{"compound": "Sr2Ga3Al", "space_group": "Fmmm, #69", "method": "r2SCAN", "V_zz(Al) [×10²¹ V/m²]": 1.37, "asymmetry parameter η of the Al EFG tensor": 0.05, "magnitude of e²qQ/h at the Al site [MHz]": 4.86, "highest-frequency Al NQR line [MHz]": 1.46}